compound & space group & case & method & remark & result \\
\hline
scandium trialuminide & Pm-3m, No. 221 & Ar at a vacancy trap on the Sc sublattice, Ar next to 12 Al, including the vacancy's formation, Ar taken from Ar gas, removed Sc referred to the pure element & r²SCAN+rVV10 on rescaled r²SCAN geometries & not checked against measurements & solution energy without ZPE correction 6.41 eV; heat of solution with the ZPE correction calculated in r2SCAN 6.45 eV \\
(101) surface of α-cristobalite SiO₂ with a single-silanol density of 4.9 nm⁻² & - & C atom (in C8H22HfN3; bonded to 3 H and C; one of 4 alike) of the adsorbed product of the step O-Hf(NEt2)3* + NH3 → O-Hf(NH2)(NEt2)2* + HNEt2 (earlier: Hf(NEt2)4 binds at O-H and loses NEt2 as HNEt2), coverage 0.61 per nm² & r²SCAN on r²SCAN+rVV10 geometries & the product may have lower forms & Bader atomic charge q(C) in the electronic ground state -0.05 e; Bader charge of C with the core hole (hole charge included) -1.13 e; increase in the adsorbate's Bader electron population with the core hole (an overestimate of the charge transfer) 0.06; initial-state ΔBE(C 1s) range across like atoms (max − min) 0.46 eV \\
baddeleyite-type hafnium oxide & - & Liᵢ, charge 0, spin 1/2, about C1 symmetry, nucleus: Hf with 7 O at 2.07 to 2.25 Å, 3.22 Å from the atom with the most spin & r²SCAN on HSE06 geometries & hardly checked against measurements for such a metal; this charge is never the stable one; the orbital term is left out, and may be large; the isotropic part lacks core polarization & Hf-177 isotropic HFCC -24.1 MHz; dipolar ¹⁷⁷Hf hyperfine coupling constant T (A∥ = a_iso + 2T) 4.89 MHz \\
gaseous BiCl & - & name: bismuth monochloride & r²SCAN-D4//ωB97X-D3(BJ) & not checked against measurements & IE_v 8.27 eV; AIE 8.27 eV; vertical EA 1.39 eV; adiabatic electron affinity EA_ad 1.59 eV; anion vertical detachment energy 1.60 eV \\
gas-phase dissociation IrCp(CO) → IrCp + CO & - & - & B2GP-PLYP-D3(BJ)//ωB97X-D3(BJ) & not checked against measurements; a ground state's spin is unsure & bond cleavage energy at 0 K 3.09 eV \\
aqueous ligand substitution [Ti(OH)₄(H₂O)₂] + H₄SiO₄ → [Ti(H₃SiO₄)(OH)₃(H₂O)₂] + H₂O & - & ligand, in any protonation state: silicate & ωB97M-V/C-PCM//B3LYP-D4 with no outer waters & not checked against measurements, and ωB97M-V/SMD's mean absolute error on binding constants is 8.1 log units & log10 equilibrium constant (25 °C) 4.3 \\
amorphous InGaZnO₄ generated with a cooling rate of 270 K/ps & - & In atom (bonded to 5 O at 2.05 to 2.32 Å), defect-free, quenched sample 6 & LAK on r²SCAN geometries & such values missed their lab check, which had only other elements; a learned potential made the glass & ¹¹⁵In C_Q -251 MHz \\
HZO & Pc, No. 7 & F(O)–Hᵢ, polar orthorhombic phase, Hf and Zr in alternate (001) planes, charge -1, spin 1/2, on the O site with 1 Hf and 2 Zr at a mean 2.11 Å, about C1 symmetry & hybrid DFT (HSE06) & this charge is never the stable one & total spin-up minus spin-down population of the F atoms 0.04 electrons; total spin-up minus spin-down population of the H atoms 0.07 electrons; total spin-up minus spin-down population of the Hf atoms 0.04 electrons; total spin-up minus spin-down population of the O atoms 0.22 electrons; total spin-up minus spin-down population of the Zr atoms 0.63 electrons \\
aqueous oxidation of the Si-H bond of Si(SiH3)(CH3)(OH)-H (a cluster model of silicon with carbon) by HO2⁻ & - & 3 further explicit waters, etchant at 1 mol/L, multistep oxidation & LC-ωPBE-D3(BJ)/SMD//B3LYP-D4 & this method missed its lab check; no saddle was found, so a constrained structure stands in for it & ΔG_TS1 relative to the sum of the isolated reactants (Si–O bond making, T = 25 °C) 30.4 kJ/mol \\
monoclinic zirconia & - & C(O)–Hᵢ, charge -1, on the O site with 4 Zr at 2.15 to 2.27 Å, atom: O with 4 Zr at 2.11 to 2.34 Å, 2.7 Å from the defect & DFT (r2SCAN) & - & ground-state q_Bader(O) -1.36 e; defect-induced change in the Bader charge on oxygen 0.00 e \\
an O vacancy near the interface of SiO2 on Si3N4 & - & 0.2 Å into the amorphous SiO2 from interface 2, at a site bonded to 2 Si, Fermi level at the VBM of amorphous Si3N4, against O2 molecules & HISS & one site in one model; not checked against measurements & ΔHf (q = 0) 4.81 eV \\
O at the Σ5 (210)[001] symmetric tilt grain boundary in fcc Rh & - & one solute atom per 0.81 nm² & DFT (r2SCAN) & only its sign was checked against measurements; the host has moments that may be an artifact & Rice-Wang ΔW_sep per solute, most favorable free-surface site on either side of the fracture (< 0 embrittling) -1.90 eV; change in the Griffith work of interfacial separation due to the solute (most stable site on either fracture surface) -0.38 J m⁻² \\
2H-aluminum nitride & - & C(Al), charge +1, no free-carrier scattering, 1e20 defects/cm³ & HSE06 (partly with r²SCAN force constants) + T-matrix and Boltzmann transport & the same calculation in r2SCAN missed its lab check on dopants that give free carriers & mean phonon-defect scattering rate at 2 THz (mass perturbation only) 0.034 ns⁻¹; mean phonon-defect scattering rate at 3 THz (mass perturbation only) 0.17 ns⁻¹; mean phonon-defect scattering rate at 4 THz (mass perturbation only) 0.52 ns⁻¹; mean phonon-defect scattering rate at 6 THz (mass perturbation only) 2.7 ns⁻¹; mean phonon-defect scattering rate at 8 THz (mass perturbation only) 16 ns⁻¹; mean phonon-defect scattering rate at 12 THz (mass perturbation only) 57 ns⁻¹ \\
reaction PtBr(CO)(g) + e⁻ → PtBr(g) + CO⁺(g) + 2e⁻ & - & - & r²SCAN-D4//ωB97X-D3(BJ) & not checked against measurements & minimum energy thermochemically required for the reaction at 0 K 16.87 eV \\
Ru(EtCp)2 adsorbed on β-Si3N4(0001) with 6.0 OH and 6.0 NH per nm² & - & coverage 0.67 per nm², intact & HSE06-D3//r²SCAN+rVV10 & not checked against measurements; the surface is metastable, as it has a lower form & adsorption energy (negative if bound) -0.91 eV \\
polar orthorhombic (Pca21) HfO2 with Gd on 3.12% of the cation sites and Nb on 3.12% of the cation sites & - & stress-free, one quasi-random Hf30GdNbO64 cell & DFT-LDA & not checked against measurements & ⟨ε∞⟩ 5.21 \\
hydroxylated β-Ga2O3(010), with 5.8 terminal OH and 5.8 bridging OH per nm² & - & reaction O-H* + O-GaEt2* → (O)2GaEt* + C2H6 (later ligand exchange; following O-H* + GaEt3 → O-GaEt2* + C2H6; the grafted Ga is bonded to one O and one OH of the surface), 1.37 nm² cell & RPBE//r²SCAN+rVV10 & not checked against measurements & energy of reaction to the separated products -1.26 eV; best-site reaction energy, products separated -1.25 eV; reaction energy to the adsorbed products, before desorption -1.01 eV; desorption energy of the gas-phase product -0.25 eV \\
gallium nitride & P6₃mc, No. 186 & N-site H at an a-type TED, Burgers vector 1/3⟨11-20⟩, line along [0001], glide plane (1-100), core structure: 5/7 ring, one defect per 10.4 Å of line & DFT (r2SCAN) & this method missed its lab check in Si & Eb to the dislocation, attraction positive, EF − E_VBM = 51% of Eg, q = 0 at the core and +2 in the bulk 4.57 eV; binding energy to the dislocation in charge state 0 (positive = attractive) 5.52 eV \\
amorphous Ga-Zn-O with Ga:Zn = 1:1 & - & Ga atom (neighbours O at 1.77, 1.88, 1.90 and 1.92 Å; nearest metal Ga at 2.79 Å; 2.38 Å from the defect) at an O vacancy holding two H (charge +1; as two H on metals; the missing O was bonded to 2 Ga and 1 Zn; nearest metals Ga at 2.0 Å, Zn at 2.0 Å, Ga at 2.4 Å, Zn at 3.1 Å and Ga at 3.2 Å) & DFT (r2SCAN) & a learned potential made the glass; the structure isn't a minimum in HSE06; this form is never the stable one in HSE06 & local s spin magnetization inside the PAW sphere -0.001 electrons; l = 1 projected spin population in the atom's PAW augmentation sphere 0.000 electrons; d component of the site-projected spin magnetisation (PAW sphere) 0.002 electrons \\
Si substituting for Al at the metastable form of the coincidence interface of IrAl(110) with O-terminated α-quartz SiO2(0001) & - & one solute atom per 1.27 nm², matched at 10:6 surface cells, rotated by 0°, SiO2 strained by 1.4% and -0.6% & DFT (r2SCAN) & not checked against measurements; an idealized interface, with no sites tried inside the SiO2; the partner has distorted; the clean interface may be only metastable; the host has moments that may be an artifact; the conductor would break within itself first; the fracture surfaces are metastable; the bare oxygen-rich face may have a lower form & surface segregation energy of a substitutional solute from bulk IrAl onto the IrAl fracture surface (< 0 when bound) -1.85 eV \\
bare C54-TiSi2(001) & - & reaction Ru(tmm)(CO)3 → Ru(CO)3* + tmm* (Ru(tmm)(CO)3 = tricarbonyl(trimethylenemethane)ruthenium), 1.57 nm² cell & r²SCAN+rVV10 & not checked against measurements; the slab has a lower form & reaction energy with the products still adsorbed, referenced to the separated reactants -4.21 eV \\
4H-silicon carbide & - & C(Si)–Cᵢ, 4H polytype, charge +2, Cs symmetry, atom: one of the defect's two C, with 3 C as neighbours & DFT (r2SCAN) & - & highest single-atom vibrational wavenumber with all other atoms frozen 1117 cm⁻¹; single-atom vibrational frequency along the axis of intermediate stiffness with all other atoms frozen 902 cm⁻¹; ν̃_E (softest axis, all other atoms fixed) 674 cm⁻¹ \\
diffusion of the Si vacancy along the coincidence interface of tetragonal WSi2(110) with N-terminated TiN(111) & - & matched at 4:9 surface cells, rotated by 0.2°, TiN strained by 1.2% and 0.4% & RPBE & the same calculation in r2SCAN missed its lab check; an idealized interface & migration barrier along [-111] 1.03 eV; Em (in-plane, ⊥ [-111]) 1.03 eV; minimum migration barrier over directions, relative to the bulk value 0.40 eV; migration barrier in the easiest direction minus the bulk's, plus the segregation energy -0.65 eV \\
atomic O adsorbed on Ru(0001) precovered with 1.3 PhEt per nm² & - & 1.59 nm² cell, PhEt: ethylbenzene & optB88-vdW//rev-vdW-DF2 & the same calculation in rev-vdW-DF2 missed its lab check on clean surfaces & E_f (vs. H₂O(g), H₂(g)) -0.72 eV \\